Computed values

According to DFT-PBEsol, the (001) face of Al2Ga2GeO8 (space group C2/m) (thickness t = 22.9 Å) has a surface energy of 1.53 J/m2.

According to DFT-PBEsol, the (100) face of TiGeSi (space group Fdd2) (thickness t = 4.9 Å) has a mean distance to the nearest neighbour of 2.353 Å, a distance between the film's outermost nuclei of 3.252 Å and a shortest distance between two atoms of 2.286 Å.

At the DFT (LDA) level, the neutral hydrogen interstitial in molybdenite (MoS2) (space group P63/mmc) (24-atom supercell at +2.4% (0001) epitaxial strain) shows a calculated widest gap near the Fermi level of 0.275 eV and a calculated gap between filled and empty levels of 0.000 eV.

According to DFT-r2SCAN, the (10-10) face of magnesium cadmium zinc oxide (MgCd2Zn3O6) (space group P31m) (thickness t = 15.3 Å) has a calculated band gap of 1.37 eV.

According to vdW-DF-C09, W substituting for Ta (site 2 of 2) in ZrTa4C5 (space group R-3m) (25% W) has a density of states within about 0.4 eV of the Fermi level of 0.336 states/eV per atom.

At the PET-MAD-S 1.6 (machine-learned potential) level, the (001) face of clinopyroxene MgGeO3 (thickness t = 5.1 Å) shows a surface energy of 1.29 J/m2.

According to DFT-PBEsol, aluminum indium gallium arsenide (AlIn2Ga3As6) (space group Cm) has an energy of mixing from InGaAs2 and AlGaAs2 in the Cm structure of 8.234 meV/atom.

At the DFT-PBE level, the (11-20) face of tantalum lead selenide (TaPbSe2) (space group P-6m2) (thickness t = 3.4 Å) (remark: doubtful) shows a density of states within about 0.2 eV of the Fermi level of 0.584 states/eV per atom.

According to DFT-r2SCAN, a freestanding sheet of GaIn5Te3Se3 has an ionization energy of 5.83 eV.

According to r²SCAN+SOC, ThTiB4 (space group Cmmm) has a density of states within about 0.4 eV of the Fermi level of 0.299 states/eV per atom.

At the MACE-MPA-0 (machine-learned potential) level, the (11-20) face of Co-Ni-Al compound CoNiAl (space group P3m1) (thickness t = 5.2 Å) shows a surface energy of 1.81 J/m2.

At the DFT-r2SCAN level, magnesium tin oxide (MgSn3O4) (space group I4mm) shows a calculated smallest direct gap of 2.151 eV.

According to DFT (LDA), the (0001) face of Rh-Al compound Rh3Al (space group P63/mmc) (thickness t = 4.3 Å) has a calculated band gap of 0.00 eV.

According to rSCAN, a freestanding sheet of ZrHfS2Te2 has a density of states within about 0.4 eV of the Fermi level of 0.143 states/eV per atom.

At the HSE06@PBE level, the (100) face of monoclinic GaInO3 (thickness t = 12.9 Å) (remark: doubtful: differences from other cells or methods may come from unequal k-meshes, smearings or other settings) shows a calculated smallest direct gap of 3.191 eV. As measured, bulk GaInO3 (β-Ga2O3 type, C2/m) has a band gap of 3.3 eV (approximate).

At the PBEsol+U level, vanadium replacing titanium in pre-perovskite TiPbO3 (space group I4/m) (x_V = 25%) shows a net spin moment of the cell of 0.999 μB and a largest spin moment on one atom of 1.029 μB.

According to DFT-r2SCAN, N substituting for C (next to 3 Nb and 2 Ta) in TaNbC2 (space group P-6) (5.56% N) (remark: doubtful: the cells may differ in a second way, such as a distortion that only some of them made, so their differences needn't come from the stated change) has a density of states within about 0.4 eV of the Fermi level of 0.425 states/eV per atom.

At the rSCAN level, thortveitite-type V2Cd2O7 shows a calculated band gap of 2.73 eV.

According to DFT-PBE, the (11-20) face of ordered Mg0.5Zn0.5O (space group P3m1) (thickness t = 4.9 Å) has a mean distance to the nearest neighbour of 1.926 Å, a distance between the film's outermost nuclei of 3.324 Å and a shortest distance between two atoms of 1.886 Å.

According to rigid-ion Morse (force field), Mg2SiGeO6 (space group R3) has a bulk modulus of 194 GPa.

At the DFT-PBEsol level, the Fe-Co compound FeCo4 (space group C2/m) shows a density of states within about 0.2 eV of the Fermi level of 1.005 states/eV per atom, a spin polarisation near the Fermi level of -64.54 % and a largest spin moment on one atom of 2.464 μB.

According to HSE06@PBE, a freestanding sheet of SbPO4 (space group P21/m) (thickness 1 layer) has a calculated smallest direct gap of 6.083 eV.

According to PET-OMat-S (machine-learned potential), GeSn4SiN8 (space group Pm) has a shear modulus (Hill average) of 39.45 GPa, a Young's modulus (Hill average) of 107.3 GPa, a highest zone-centre vibration of the computed cell of 884.1 cm⁻¹, an energy of mixing from GeSi5N8 and GeSn5N8 in the Pm structure of 36.30 meV/atom, a Poisson's ratio (Hill average) of 0.360 and a Vickers hardness (empirical estimate) of 5.957 GPa.

At the DFT-PBEsol level, the (10-10) face of 2H-ZnS (thickness t = 13.1 Å) shows a surface energy of 0.48 J/m2.

At the DFT-PBEsol level, a neutral native bromine interstitial in ordered LiCl0.75Br0.25 (space group C2/m) (32-atom supercell under +3% (001) biaxial strain ({311} of the parent cubic lattice)) shows a net spin moment of the cell of 1 μB and a largest spin moment on one atom of 0.323 μB.

At the PET-MAD-S 1.6 (machine-learned potential) level, indium gallium aluminum phosphide (In2GaAl2P5) (space group R3m) shows a bulk modulus of 73 GPa.

At the DFT-r2SCAN level, PtNi7 (space group C2/m) shows a density of states within about 0.4 eV of the Fermi level of 1.081 states/eV per atom, a spin polarisation near the Fermi level of -71.59 % and a largest spin moment on one atom of 0.853 μB.

At the HSEsol level, nitrogen replacing carbon in Y2CsCAs (space group P4mm) (1 out of 6) (remark: doubtful) shows a net spin moment of the cell of 1 μB.

According to WC, a freestanding sheet of Bi2SbAsSe3Te3 has a calculated band gap of 0.68 eV.

According to DFT-PBEsol, the (100) face of sodium magnesium arsenide (NaMgAs) (space group P4/nmm) (thickness t = 10.9 Å) has an ionization energy of 4.23 eV.

At the DFT-r2SCAN level, the (010) face of tantalum oxide (Ta2O5) (space group Cmmm) (thickness t = 13.0 Å) shows an ionization energy of 5.87 eV.

According to revPBE, the (001) surface of Ni (space group Fm-3m) (6.9 Å film) has a net magnetic moment of 0.68 μB/atom.